| formula | symmetry | case | theory | remark | result |
|---|---|---|---|---|---|
| C | Fd-3m | Zn on C's site, net spin 1 μB at charge -1 and 0 μB at charge -2 | HISS | such values missed their lab check | relaxation energy (charge -1, from the geometry of charge -2) 0.17 eV; Huang Rhys factor (charge -1, from the geometry of charge -2) 2.7; effective phonon energy (charge -1, along the -1/-2 configuration coordinate) 63 meV; relaxation energy (charge -2, from the geometry of charge -1) 0.18 eV; Huang Rhys factor (charge -2, from the geometry of charge -1) 2.7; effective phonon energy (charge -2, along the -1/-2 configuration coordinate) 67 meV |
| a-InZnO (In:Zn = 2:1) | - | O atom (bonded to 4 In; 3.11 Å from the defect) at an O vacancy (charge +2; the missing O was bonded to 3 In; nearest metals In at 2.3 Å, In at 2.7 Å, In at 2.8 Å, Zn at 2.9 Å and Zn at 3.0 Å) | LAK on r2SCAN geometries | such values missed their lab check; a learned potential made the glass; includes a lasting rearrangement of the glass | quadrupole coupling C_Q of ¹⁷O -2.48 MHz |
| the reactant complex of the gas-phase ligand exchange Ir(cod)Cp + AlH3 → IrH(cod) + AlH2Cp | - | singlet; cod: 1,5-cyclooctadiene | ωB97X-D3(BJ) | - | Ir-C distance (bond that the reaction breaks) 2.21 Å; Ir-C Mayer bond order (bond that the reaction breaks) 2.06; Al-H distance (bond that the reaction breaks) 1.61 Å; Al-H Mayer bond order (bond that the reaction breaks) 0.95; Ir-H distance (bond that the reaction forms) 3.42 Å; Ir-H Mayer bond order (bond that the reaction forms) 0.00 |
| (101) surface of α-cristobalite SiO2 with 4.9 Q³ silanols/nm² | - | band of the O-H stretch of hydrogen-bonded OH bonded to Si (the lower in wavenumber of 2 such; one mode per cell) at the reacting site before the step In-O-H* + HfCl4 → In-O-HfCl3* + HCl (earlier: InMe3 binds at O-H and loses Me as CH4, then H2O replaces the grafted group's Me with OH, releasing CH4 (twice)), cell area 1.6 nm² | rev-vdW-DF2 | - | mean length of the stretching bonds 0.996 Å |
| a-GaZnO (Ga:Zn = 1:1) | - | O atom (neighbours Ga at 1.80 Å (which has 4 O), Zn at 1.91 Å (4 O), Zn at 1.95 Å (5 O)), pristine, quenched model 6, 1 eV broadening, energies calibrated against the measured ZnO peak | r2SCAN with a full core hole | not checked against measurements; a learned potential made the glass | peak cross-section of the O K-edge absorption (1st of 3 peaks) 1.06 Mb; peak cross-section of the O K-edge absorption (2nd of 3 peaks) 0.67 Mb; peak cross-section of the O K-edge absorption (3rd of 3 peaks) 0.43 Mb |
| magnesium solute at the Σ11[1-10](332) symmetrical tilt grain boundary in face-centered cubic copper | - | Cu substitutional site, 1.4 Å off the boundary plane, 1 solute/1.20 nm² | r2SCAN | this method missed its lab check | segregation energy from a substitutional site in bulk Cu (negative if bound) -0.05 eV |
| six-coordinate site of α-AlF3(01-12) | - | reaction Al* + F* + CH3SH(g) → Al(SCH3)* + HF(g) at a top Al atom (originally bonded to 6 F), 1.92 nm² surface cell | rev-vdW-DF2//r2SCAN+rVV10 | not checked against measurements | reaction energy of the ligand's uptake 0.74 eV |
| (-111) face of monoclinic-phase HfO2 hydroxylated to 2.3 terminal and 2.3 bridging OH nm⁻² with 2.3 coadsorbed H2O nm⁻² | - | Xe atom (no bond to the surface) of reacted XeF2 (split into Xe (with no bond to the surface) and 2 × F (on Hf)), surface concentration Γ = 0.76 nm⁻² | HSE06 ΔSCF on r2SCAN+rVV10 geometries | its lab check passed, but had no case like this; other products may be lower | core-level Xe 3d5/2 binding energy (from the vacuum level of the adsorbate-free surface, calibrated to one measured line) 675.57 eV |
| orthorhombic TiSi | #62 | interstitial germanium atom (Ge_i) | r2SCAN | not checked against measurements; it pushes an atom of Si off its site | solution energy (against bulk Ge) 4.36 eV |
| Ge dangling bond (backed by three O) with added Cl near the interface of nitrided GeO2 on Ge(001) | - | a-GeO2 side of interface 1, d = 5.1 Å | r2SCAN | one site in one model; the site was built around H, so may be tight; a lower structure may be missing; not checked against measurements | binding energy (positive if bound) relative to a free Cl atom (charge 0 before and after) 3.81 eV; binding energy (positive if bound) relative to a free Cl atom (Fermi level at the CBM of Ge) 3.70 eV |
| ordered Hf0.5Zr0.5O2 | #7 | sulfur substitutional on oxygen (S_O), polar orthorhombic phase, Hf and Zr in alternate (001) planes, charge +3, spin 1/2, on the O site with 2 Hf and 1 Zr at a mean 2.11 Å, about C1 symmetry, nucleus: Hf with 6 O at 1.97 to 2.31 Å and 1 S at 2.51 Å, 2.51 Å from the atom with the most spin | PBEsol on HSE06 geometries | this charge is never the stable one; the isotropic part lacks core polarization | isotropic ¹⁷⁷Hf hyperfine coupling a 85.7 MHz; axial ¹⁷⁷Hf hyperfine coupling b (A∥ = a + 2b) 13.6 MHz |
| 4H-SiC | - | chlorine–gallium defect pair (Cl_C–Ga_Si), 4H polytype, charge +1, spin 1/2, on the hexagonal site of C and the hexagonal site of Si, about Cs symmetry, nucleus: Si with 3 C at 1.83 Å, 1 Cl at 2.47 Å and 3 Si at 2.62 to 2.63 Å, with the most spin | r2SCAN on HSE06 geometries | - | net spin on the atom (in its Voronoi cell) 0.316 electrons |
| reaction chd* → cyclo[CH2CHCHCHCHCH]* + H* on Ru(0001) precovered with 2.5 acac per nm² | - | 1.59 nm² cell, acac: acetylacetonate, chd: 1,3-cyclohexadiene | RPBE//rev-vdW-DF2 | any barrier to entering the layer is left out | energy of the transition state relative to the gas-phase reactant 0.68 eV |
| beta-Si3N4 | - | tin substitutional on silicon (Sn_Si), net charge -2, off-centre Sn in the optimised geometry, akin to an interstitial with an adjacent vacancy | PBEsol (partly with r2SCAN force constants) + T-matrix | not checked against measurements; the defect's scattering is probably a little low; a charged defect's resonance can depend on the cell's size; this method makes the pure crystal's conductivity far too high | lowest resonant phonon-scattering frequency (sharp or broad, from the scattering phase shifts) 3.0 THz |
| dissociation of [Sc(NH2OH)(H2O)6]³⁺ in water into [Sc(NH2O)(H2O)5]²⁺, H2O and H⁺ | - | ligand, in any protonation state: hydroxylamine | PBE0-D3(BJ)/SMD//B3LYP-D4 with no outer waters and a literature proton hydration energy | the same calculation in ωB97M-V/SMD missed its lab check; the method's mean absolute error on like measurements is 4.1 log units | pKa at 25 °C -2.1 |
| wurtzite AlN | #186 | tin substitutional on aluminum (Sn_Al), charge 0, spin 1/2, about Cs symmetry, nucleus: N with 3 Al at 1.85 to 1.88 Å and 1 Sn at 2.16 Å, 2.16 Å from the atom with the most spin, mean of 3 alike | r2SCAN on HSE06 geometries | this charge is never the stable one | quadrupole coupling eQVzz/h of ¹⁴N 1.07 MHz; net spin on the atom (in its Voronoi cell) 0.155 electrons |
| gaseous TiCp(OMe)3 | - | name: (cyclopentadienyl)trimethoxotitanium | G0W0@ωB97X-D3(BJ)//ωB97X-D3(BJ) | not checked against measurements | binding energy of occupied level 7 (counted from the highest, with levels of like energy grouped) 13.4 eV; binding energy of occupied level 8 (counted from the highest, with levels of like energy grouped) 13.9 eV; binding energy of occupied level 9 (counted from the highest, with levels of like energy grouped) 14.5 eV; binding energy of occupied level 10 (counted from the highest, with levels of like energy grouped) 14.9 eV; binding energy of occupied level 11 (counted from the highest, with levels of like energy grouped) 15.0 eV; binding energy of occupied level 12 (counted from the highest, with levels of like energy grouped) 15.2 eV |
| interstitial H near the SiO2/GaN interfaces on both polar faces | - | 1.6 Å into the amorphous SiO2 from interface 1, the Ga face, (0001), of GaN against SiO2, bonded to 1 O at charge +1, bonded to 1 Ga at charge -1 | r2SCAN | one site in one model; a metastable level in HSE06; the H stays a proton, with its electrons on the stack's own atoms; the same calculation in HSE06 missed its lab check | transition level above valence band of GaN (+1/0) 2.34 eV; transition level above valence band of GaN (0/-1) 1.28 eV |
| periclase (MgO) | - | silver substitutional on magnesium (Ag_Mg), overall spin moment 1 μB when the defect charge is 0, 0 μB when it is -1 | HISS | such values missed their lab check | relaxation energy (charge 0, from the geometry of charge -1) 1.36 eV; Huang Rhys factor (charge 0, from the geometry of charge -1) 20; effective phonon energy (charge 0, along the 0/-1 configuration coordinate) 61 meV; relaxation energy (charge -1, from the geometry of charge 0) 1.47 eV; Huang Rhys factor (charge -1, from the geometry of charge 0) 22; effective phonon energy (charge -1, along the 0/-1 configuration coordinate) 62 meV |
| Ti-site Nb in amorphous Ti35Al15N50 | - | average over sites | r2SCAN | a learned potential made the glass | Bader charge of Nb 1.66 e; Bader volume of Nb 13.9 Å³; magnetic moment of Nb 0 μB; distance from Nb to its nearest atom 2.00 Å |
| fluorosilicate glass (SiOF) with 7% F (modelled as Si36F8O68) | - | reaction Si-F + H2S → Si-SH + HF of one molecule with one Si-F bond, at one 1.58 Å bond picked as typical, with the attacked Si bonded to F at 1.58, O at 1.60, O at 1.60 and O at 1.62 Å, and the leaving F to 1 Si | PBE0-D3(BJ) on r2SCAN+rVV10 geometries | the glass is a bond-switching model | computed gap of the cell at Γ (before the molecule comes) 8.46 eV; computed gap of the cell at Γ (with the molecule beside it, before it reacts) 6.04 eV; computed gap of the cell at Γ (at the transition state) 7.66 eV; computed gap of the cell at Γ (in the product) 6.72 eV |
| hexagonal VN | #187 | vacancy-mediated migration of palladium, substituting for N, as a complex with a vacant N site | RPBE on r2SCAN geometries | the same calculation in r2SCAN missed its lab check; an upper bound | activation energy of diffusion at a fixed vacancy concentration 2.12 eV |
| Si vacancy with added H near the interface of SiO2 on Si0.75Ge0.25(001) strained to Si | - | 3.5 Å deep in Si0.75Ge0.25, measured from interface 1 | TASK | one site in one model; one charge is only metastable; the defect moves or rebonds away from this site; the same calculation in HSE06 missed its lab check | transition level above valence band of Si0.75Ge0.25 (+1/0) -0.42 eV |
| N replacing O, plus added H, near the interface of an amorphous SiO2 layer on amorphous InGaZnO4 | - | a-InGaZnO4 side of interface 2, d = 6.3 Å | HSE06 | one site in one model; a metastable level; includes a wider rearrangement of the stack; this method missed its lab check | transition level above valence band of amorphous InGaZnO4 (+1/0) 1.38 eV |